First-principles data

r2SCAN+rVV10 predicts that Cs2GaNpBr6 in C2/m, monoclinic has an enthalpy of formation of -1.71 eV atom⁻¹.

r2SCAN+rVV10 predicts that Rb4AuOBr in I4mm has an electric field gradient V_zz at O of 1.62 ×10²¹ V/m², an oxygen electric field gradient (EFG) asymmetry parameter of 0.00, an abs(C_Q) for O of 1.00 MHz, a highest ν_NQR(O) of 0.301 MHz, an electric field gradient V_zz at Br of -2.67 ×10²¹ V/m² and a bromine electric field gradient (EFG) asymmetry parameter of 0.00.

DFT-r2SCAN predicts that VZnGa2 in I-4m2, tetragonal (remark: metallic, and in good metals electrons carry most of the heat) has a Pugh's ductility index (B/G) of 1.54, a longitudinal wave velocity of 5.53 km/s, a transverse speed of sound of 3.26 km/s, a Debye-averaged speed of sound of 3.62 km/s, a Θ_D of 443 K and a minimum phonon thermal conductivity of 1.1 W/m·K.

r2SCAN+rVV10 predicts that Bi3Sb2Te2 in C2/m, monoclinic has an interband ε_2 at 3 eV of 19 and an interband ε_2 at 5 eV of 6.0.

DFT-HSE06 gives AgBi2SnS5 in Cmc21, orthorhombic a theoretical E_g^SOC of 0.00 eV.

r2SCAN+rVV10 gives Rb4ZnSb2 in R-3m a rate of change of the band gap with pressure of 158 meV/GPa, a theoretical bandgap volume deformation potential α_V of -2.05 eV, a theoretical dE_g^dir/d ln V of -2.38 eV and a K of 13.0 GPa.

r2SCAN+rVV10 gives Sr4La2Sb3O2 in I4/mmm, tetragonal a bare intraband plasma frequency ħω_p of 2.04 eV, a lowest unscreened intraband plasma energy over electric-field directions of 0.25 eV, a lowest plasmon energy of 0.92 eV, an above-plasmon transparency window width of 0.72 eV, a total solar absorptance of an opaque surface of 72 % and a fraction of daylight transmitted by a 10-nm-thick film of 52 %.

r2SCAN+rVV10 gives SrCaZnSbAs in Cmc21, orthorhombic a modulus of rigidity (G) of 27.6 GPa, an E of 69.1 GPa, a Poisson's ratio (μ) of 0.25, a density of 4.74 g cm⁻³, a K of 45.3 GPa and a universal elastic anisotropy index of 0.60.

DFT-r2SCAN gives Mg2InSn2 in P4/mbm an interband ε_2 at 3 eV of 14 and an interband ε_2 at 5 eV of 2.8.

r2SCAN+rVV10 gives C16H6CuN8 in P-1, triclinic a C11 of 19.5 GPa, a C12 of 10.2 GPa, a C13 of 9.6 GPa, a C22 of 28.1 GPa, a C23 of 7.8 GPa and a C33 of 17.1 GPa.

DFT-r2SCAN predicts that Rb3HoTm2O6 in C2/m has a volume per atom of 16.5 Å3/atom.

r2SCAN+rVV10 gives Na2PbUTe4 in P2/m, monoclinic a highest spin moment in any atom-centred sphere of 2.18 Bohr magnetons.

r2SCAN+U predicts that V(SO4)2 in P1, triclinic has a rate of change of the band gap with pressure of 42.1 meV/GPa, a theoretical bandgap volume deformation potential α_V of -1.57 eV, a d ln M/d ln V of 0.41 and a K of 37.2 GPa.

DFT-HSE06 gives Rb2PbCl6 in Fm-3m, cubic a theoretical direct band gap of 2.29 eV, a theoretical E_g^SOC of 2.29 eV and a theoretical lowest direct bandgap including spin-orbit interaction of 2.29 eV.

DFT-HSE06 predicts that orthorhombic perovskite KNbO3 has a theoretical VBM–CBM gap of 3.42 eV.

r2SCAN+rVV10 predicts that CoAuTe4 in C2/m has an average atomic basin volume of cobalt from Bader analysis of 12.4 Å^3, an average atomic basin volume of gold from Bader analysis of 22.9 Å^3 and an average atomic basin volume of tellurium from Bader analysis of 27.8 Å^3.